Simulation summary

amorphous Ga-Zn oxide (Ga:Zn = 1:2), O atom (neighbours Ga at 1.83 Å (which has 4 O), Zn at 1.90 Å (3 O), Zn at 2.01 Å (4 O); 2.82 Å from the defect) at an O vacancy (charge 0; the missing O was bonded to 1 Ga and 3 Zn; nearest metals Zn at 1.5 Å, Ga at 1.7 Å, Zn at 2.0 Å, Zn at 3.1 Å and Zn at 3.2 Å) by LAK with a full core hole on r2SCAN geometries (remark: such values missed their lab check; a learned potential made the glass) => O K-edge XANES onset shift (same atom, with defect minus without) -1.06 eV, shift of the intensity-weighted mean energy of the O K-edge absorption vs. the same atom with the defect absent -0.02 eV
amorphous In-Ga mixed oxide with a molar In-to-Ga ratio of 3:1, O atom (neighbours In at 2.12 Å (which has 5 O), In at 2.22 Å (6 O), In at 2.26 Å (6 O), In at 2.26 Å (6 O); 2.33 Å from the defect) at an O vacancy (charge +2; the missing O was bonded to 2 In and 1 Ga; nearest metals Ga at 2.3 Å, In at 2.5 Å, In at 2.5 Å, Ga at 2.6 Å and In at 2.9 Å) by r2SCAN with half a core hole (remark: such values missed their lab check; a learned potential made the glass) => O K-edge XANES onset shift (same atom, with defect minus without) -0.08 eV, shift of the intensity-weighted mean energy of the O K-edge absorption vs. the same atom with the defect absent -0.37 eV
amorphous In-Ga-Zn oxide (In:Ga:Zn = 1:2:1), O atom (neighbours Ga at 1.81 Å (which has 4 O), Zn at 1.87 Å (3 O), In at 2.08 Å (5 O); 2.71 Å from the defect) at an O vacancy (charge 0; the missing O was bonded to 1 In, 1 Ga and 1 Zn; nearest metals Ga at 1.7 Å, In at 1.8 Å, Zn at 1.9 Å, Ga at 3.7 Å and In at 4.0 Å) by r2SCAN with half a core hole (remark: such values missed their lab check; a learned potential made the glass) => O K-edge XANES onset shift (same atom, with defect minus without) 0.06 eV, shift of the intensity-weighted mean energy of the O K-edge absorption vs. the same atom with the defect absent -0.07 eV
amorphous In-Ga mixed oxide with a molar In-to-Ga ratio of 1:5, O atom (neighbours Ga at 1.88 Å (which has 4 O), Ga at 1.90 Å (4 O), Ga at 1.93 Å (4 O); 3.81 Å from the defect) at an O vacancy (charge +2; the missing O was bonded to 3 Ga; nearest metals Ga at 1.7 Å, Ga at 2.1 Å, Ga at 2.2 Å, Ga at 2.5 Å and Ga at 3.3 Å) by r2SCAN with half a core hole (remark: such values missed their lab check; a learned potential made the glass) => O K-edge XANES onset shift (same atom, with defect minus without) 0.60 eV, shift of the intensity-weighted mean energy of the O K-edge absorption vs. the same atom with the defect absent -0.13 eV
amorphous In-Zn mixed oxide with a molar In-to-Zn ratio of 2:1, O atom (neighbours Zn at 2.05 Å (which has 5 O), In at 2.07 Å (5 O), In at 2.20 Å (5 O), In at 2.38 Å (6 O); 3.78 Å from the defect) at an O vacancy (charge 0; the missing O was bonded to 3 In and 1 Zn; nearest metals Zn at 1.8 Å, In at 1.8 Å, In at 2.5 Å, In at 2.7 Å and Zn at 3.8 Å) by r2SCAN with a full core hole (remark: such values missed their lab check; a learned potential made the glass) => O K-edge XANES onset shift (same atom, with defect minus without) -0.53 eV, shift of the intensity-weighted mean energy of the O K-edge absorption vs. the same atom with the defect absent -0.22 eV
amorphous Ga-Zn mixed oxide with a molar Ga-to-Zn ratio of 1:1, O atom (of a hydroxyl; neighbours Ga at 1.89 Å (which has 4 O), Ga at 2.15 Å (5 O); H at 0.999 Å; 1.0 Å from the defect) at interstitial H (charge +1; as a hydroxyl; nearest metals Ga at 2.4 Å, Zn at 2.6 Å, Zn at 2.6 Å, Ga at 2.6 Å and Zn at 2.7 Å) by r2SCAN with a full core hole (remark: such values missed their lab check; a learned potential made the glass) => O K-edge XANES onset shift (same atom, with defect minus without) 1.48 eV, shift of the intensity-weighted mean energy of the O K-edge absorption vs. the same atom with the defect absent 1.04 eV
amorphous In-Ga-Zn-O (In:Ga:Zn = 1:4:1), O atom (neighbours Ga at 1.81 Å (which has 4 O), Zn at 1.92 Å (4 O), Zn at 1.97 Å (4 O); 2.63 Å from the defect) at an O vacancy (charge +2; the missing O was bonded to 2 Ga and 2 Zn; nearest metals Ga at 2.0 Å, Zn at 2.4 Å, Ga at 2.8 Å, Zn at 2.9 Å and Zn at 3.3 Å) by LAK with a full core hole on r2SCAN geometries (remark: such values missed their lab check; a learned potential made the glass) => O K-edge XANES onset shift (same atom, with defect minus without) -0.05 eV, shift of the intensity-weighted mean energy of the O K-edge absorption vs. the same atom with the defect absent -0.06 eV
amorphous In-Ga oxide (In:Ga = 1:1), O atom (neighbours In at 2.05 Å (which has 4 O), In at 2.16 Å (5 O), In at 2.31 Å (6 O), In at 2.35 Å (6 O); 2.18 Å from the defect) at an O vacancy (charge +2; the missing O was bonded to 3 In and 1 Ga; nearest metals In at 2.4 Å, In at 2.4 Å, Ga at 2.5 Å, In at 2.6 Å and Ga at 3.1 Å) by r2SCAN with a full core hole (remark: such values missed their lab check; a learned potential made the glass; includes a lasting rearrangement of the glass) => O K-edge XANES onset shift (same atom, with defect minus without) 0.20 eV, shift of the intensity-weighted mean energy of the O K-edge absorption vs. the same atom with the defect absent -0.47 eV
amorphous In-Ga mixed oxide with a molar In-to-Ga ratio of 2:1, O atom (neighbours Ga at 2.07 Å (which has 6 O), In at 2.11 Å (6 O), In at 2.14 Å (6 O), In at 2.42 Å (7 O); 3.67 Å from the defect) at an O vacancy (charge +2; the missing O was bonded to 2 In and 2 Ga; nearest metals In at 1.8 Å, Ga at 2.1 Å, In at 2.2 Å, Ga at 2.6 Å and Ga at 3.4 Å) by LAK with a full core hole on r2SCAN geometries (remark: such values missed their lab check; a learned potential made the glass; includes a lasting rearrangement of the glass) => O K-edge XANES onset shift (same atom, with defect minus without) 0.40 eV, shift of the intensity-weighted mean energy of the O K-edge absorption vs. the same atom with the defect absent -0.10 eV
a-InGaZnO4 (cooling rate 3 K/ps), O atom (neighbours Ga at 1.83 Å (which has 4 O), Zn at 1.98 Å (5 O), Zn at 2.02 Å (4 O), In at 2.24 Å (6 O); 2.24 Å from the defect) at an O vacancy (charge +2; the missing O was bonded to 2 Ga and 2 Zn; nearest metals Ga at 2.1 Å, Zn at 2.2 Å, Zn at 2.3 Å, Ga at 2.4 Å and In at 3.4 Å) by r2SCAN with half a core hole (remark: such values missed their lab check; a learned potential made the glass) => O K-edge XANES onset shift (same atom, with defect minus without) -0.37 eV, shift of the intensity-weighted mean energy of the O K-edge absorption vs. the same atom with the defect absent -0.39 eV
amorphous In-Ga-Zn-O (In:Ga:Zn = 1:3:2), O atom (of a hydroxyl; neighbours Zn at 2.08 Å (which has 4 O), Zn at 2.08 Å (4 O), In at 2.17 Å (6 O); H at 0.987 Å; 0.99 Å from the defect) at interstitial H (charge +1; as a hydroxyl; nearest metals Zn at 2.5 Å, Zn at 2.5 Å, In at 2.6 Å, In at 2.7 Å and In at 2.8 Å) by r2SCAN with half a core hole (remark: such values missed their lab check; a learned potential made the glass) => O K-edge XANES onset shift (same atom, with defect minus without) 2.42 eV, shift of the intensity-weighted mean energy of the O K-edge absorption vs. the same atom with the defect absent 1.43 eV
amorphous Ga-Zn mixed oxide with a molar Ga-to-Zn ratio of 1:5, O atom (neighbours Zn at 1.87 Å (which has 4 O), Ga at 1.87 Å (3 O), Zn at 1.91 Å (4 O); 2.42 Å from the defect) at an O vacancy (charge 0; the missing O was bonded to 1 Ga and 3 Zn; nearest metals Ga at 1.5 Å, Zn at 1.6 Å, Zn at 2.7 Å, Zn at 2.8 Å and Zn at 3.1 Å) by r2SCAN with a full core hole (remark: such values missed their lab check; a learned potential made the glass) => O K-edge XANES onset shift (same atom, with defect minus without) -0.51 eV, shift of the intensity-weighted mean energy of the O K-edge absorption vs. the same atom with the defect absent 0.34 eV